{"compound": "bare α-Al2O3(0001)", "system": "surface Al atom (bonded to 3 O, and to C of the adsorbate; 0.4 Å above the adsorbate-free surface's top heavy atom) beside intact adsorbed ZrCp(NMe2)3, coverage 0.73 per nm²", "method": "HSE06 ΔSCF on r²SCAN+rVV10 geometries", "remark": "its lab check passed, but had no case like this; partly dissociated, with a bond stretched by over 18%; at best metastable, as a reacted form is lower", "Al 2p3/2 BE shift from the substrate signal [eV]": -0.37}